{"compound": "gaseous BCl2(OSiH3)", "system": "name: dichloro(siloxy)borane", "method": "ωB97M-V without VV10//ωB97X-D3(BJ)", "remark": "not checked against measurements", "average static electronic dipole polarizability [Å3]": 10.5}
{"compound": "hydroxylated monoclinic HfO2(-111), with 2.3 terminal OH and 2.3 bridging OH per nm²", "system": "Hf atom (in C8H20HfN2; bonded to 2 N, and to 4 O of the surface) of the adsorbed product of the step O-H* + O-Hf(NEt2)3* → (O)2Hf(NEt2)2* + HNEt2 (earlier: Hf(NEt2)4 binds at O-H and loses NEt2 as HNEt2), coverage 0.76 per nm²", "method": "PBEsol ΔSCF on r2SCAN+rVV10 geometries", "remark": "not checked against measurements; the product may have lower forms; less sure for a transition metal in a compound", "core-level Hf 4f7/2 binding-energy shift (relative to Hf bonded to 4 N in gaseous Hf(NEt2)4) [eV]": 0.27}
{"compound": "the reaction CH2C* → CHC* + H* on W(110)", "method": "RPBE//rev-vdW-DF2", "Ea from the adsorbed reactant [eV]": 0.21}
{"compound": "4H-SiC", "space_group": "P63mc", "system": "vacancy of Si, 4H polytype, charge -1, spin 3/2, on the hexagonal site of Si, about C3v symmetry, nucleus: Si with 4 C at 1.84 to 1.90 Å, 1.84 Å from the atom with the most spin, mean of 3 alike", "method": "r2SCAN on HSE06 geometries", "remark": "the isotropic part lacks core polarization", "²⁹Si isotropic hyperfine coupling constant [MHz]": 7.99, "²⁹Si dipolar hyperfine coupling T (A∥ = a_iso + 2T) [MHz]": -0.12}
{"compound": "alpha-alumina", "system": "complex of a magnesium dopant on an aluminum site and hydrogen at an interstitial site (Mg_Al–H_i), charge 0, atom: O with 1 H at 1.00 Å, 3 Al at 1.90 to 2.16 Å and 1 Mg at 2.22 Å, 1.0 Å from the defect", "method": "PBEsol ΔSCF on r2SCAN geometries", "remark": "such values missed their lab check", "O 1s core-level binding energy shift from the defect-free crystal [eV]": 1.86}
{"compound": "IGZO", "space_group": "P2/m, monoclinic", "system": "selenium dopant on an oxygen site (Se_O), ordered-cation model, O site with local environment Ga×2, Zn×2, mean 2.03 Å, N↑ − N↓ equivalent to 0 μB at q = +2 and 1 μB at q = +1", "method": "HSE06", "remark": "one charge is never the lowest (negative U); one vibration describes it poorly; such barriers missed their lab check, and real ones can be far lower", "classical hole capture barrier at charge +1 from the configuration coordinate diagram [eV]": 0.13}
{"compound": "amorphous oxide of In and Zn in the atomic ratio 1:1", "system": "Zn atom (bonded to 5 O at 1.98 to 2.30 Å), sample 2, generated by quenching, no defect introduced", "method": "LAK on r2SCAN geometries", "remark": "such values missed their lab check; a learned potential made the glass; the sign means little, as η is near 1", "C_Q (e²qQ/h) of ⁶⁷Zn [MHz]": -15.0}
{"compound": "aqueous conversion of [CoCl3(H2O)3]⁻ (distorted octahedral, quartet) to [CoCl3(H2O)2]⁻ (trigonal bipyramidal, quartet)", "system": "equation balanced using liquid H2O", "method": "r2SCAN-D4/SMD//B3LYP-D4 with no outer waters", "remark": "not checked against measurements", "standard Gibbs energy change at 25 °C [kJ/mol]": -9.9}